With DFT-r2SCAN, we obtain for Zr<sub>3</sub>Au<sub>2</sub> intermetallic [P4/mmm] a mean net atomic charge of Zr from Bader analysis of 0.99 e and a mean net atomic charge of Au from Bader analysis of -1.48 e.
With DFT-r2SCAN, we obtain for ZrSc<sub>3</sub>Ge<sub>2</sub>C<sub>2</sub> [P3m1] a shear modulus G of 82.9 GPa, a Young's modulus of elasticity of 202 GPa, a Poisson ratio of 0.22, a ρ of 4.94 g cm⁻³, a bulk modulus −V(∂P/∂V) of 120 GPa and an A^U of 0.02.
With r2SCAN+rVV10, we obtain for NaLiCaBr4 [Imma] a Li–Br nearest-neighbor distance of 2.52 Å, a Ca–Br nearest-neighbor distance of 2.86 Å and a Na–Br nearest-neighbor distance of 2.90 Å.
With r2SCAN+rVV10, we obtain for Na3La2YSe6 [C2/m] a computed E<sub>gap</sub> of 2.37 eV.
With DFT-HSE06, we obtain for La<sub>3</sub>AsNS [P2<sub>1</sub>/m] a computed E<sub>gap</sub> of 0.00 eV.
Calculations on antiperovskite Co<sub>3</sub>MgC with DFT-r2SCAN yield a Co–C nearest-neighbor distance of 1.88 Å and a Mg–Co nearest-neighbor distance of 2.66 Å.
With DFT-r2SCAN, we obtain for Mn(H2PO2)2 [R-3] an electric field gradient (EFG) V<sub>zz</sub> at manganese nuclei of -1.21 ×10²¹ V/m², a η of the EFG at Mn of 0.67, a Mn quadrupolar coupling magnitude of 9.65 MHz and a highest ν<sub>NQR</sub>(Mn) of 2.69 MHz.
With r2SCAN+rVV10, we obtain for NbOICl<sub>2</sub> [C2] an effective mass m<sub>n</sub>* for electrons 7° away from the c axis of 3.9 mₑ, a m<sub>e</sub>*[010] of 6.4 mₑ and a m<sub>n</sub>* at 7° to the bc-plane normal of 13 mₑ.